Simulation summary

Q: What does r²SCAN give for Rh2MnAl [Fm-3m]?
A: The density is 8.79 g/cm³, the energy above competing phases is -13 meV/atom, the cohesive energy is 5.27 eV/atom and the states at Fermi level is 0.47 per eV per atom.